Computed values

Task: estimate the HISS+SOC result for LuInSn2 (P4/nmm).
Answer: calculated band gap 0.00 eV

Q: What does HSE06 give for ordered Mg0.25Zn0.25Hg0.5Se0.25Te0.75 (Pmm2)?
A: The calculated band gap is 1.04 eV.